Computed values

We ran hybrid DFT (HSE06) on the Ag–N complex (Ag(Zn)–N(O)) in ZnO (zinc(II) oxide) (charge +3, spin 1/2, about Cs symmetry, nucleus: Zn with 3 O at 1.89 to 1.90 Å, 2.55 Å from the atom with the most spin) (remark: the isotropic part lacks core polarization) and found that its zinc-67 hyperfine interaction along the principal axis of weakest coupling is -1.14 MHz, its ⁶⁷Zn principal hyperfine coupling constant (intermediate in magnitude) is -2.70 MHz and its largest-magnitude principal value of the ⁶⁷Zn hyperfine tensor is -3.02 MHz.